At the HSE12s level, the (100) surface of RbKCaH4 (I4mm) (4.4 Å film) (remark: doubtful: it includes the strain energy of another functional's geometry) shows a surface energy σ of 0.3 J/m^2. At the r2SCAN+D3(BJ) level, the TiZr2GeO8 (010) surface (Cmmm) (film thickness 10.0 Å) shows a surface energy σ of 1.3 J/m^2. According to DFT (PBEsol), the IrCaO3 (0001) surface (R-3) (film thickness 9.7 Å) has a surface energy σ of 0.6 J/m^2. According to DFT (PBEsol), the tetragonal MoO2 (110) surface (film thickness 6.5 Å) (remark: doubtful) has a surface energy σ of 0.8 J/m^2. At the r2SCAN+rVV10 level, the (11-20) surface of In2PAs (P-6m2) (9.7 Å film) (remark: doubtful: it includes the strain energy of another functional's geometry) shows a surface energy σ of 0.8 J/m^2. According to SevenNet-l3i5 (machine-learned potential), the ZnSnCdO3 (010) surface (P21/m) (film thickness 8.8 Å) has a surface energy σ of 0.4 J/m^2. At the PBEsol+D3(BJ) level, the Ga2MgSiN4 (100) surface (I-42m) (film thickness 6.8 Å) (remark: doubtful: it includes the strain energy of another functional's geometry) shows a surface energy σ of 3.8 J/m^2. At the r2SCAN+rVV10 level, the AlCrF6 (11-20) surface (R-3) (film thickness 5.0 Å) (remark: doubtful: it includes the strain energy of another functional's geometry) shows a surface energy σ of 1.1 J/m^2.